Calculated properties

Formula	System	Functional	Remark	I$_{IR}$ per cell (E ⊥ surface) [km/mol]
SiO$_2$(101) (α-cristobalite, 4.9 single silanols/nm²)	band of the torsion of OH bonded to Si (one mode per cell) at the reacting site after the step O-SiMe3* + Sn(NMe2)4 → O-Sn(NMe2)3* + SiMe3(NMe2) (earlier: SiMe3(NMe2) binds at O-H and loses NMe2 as HNMe2), 1.6 nm² cell	rev-vdW-DF2	not checked against measurements; the product may have lower forms	41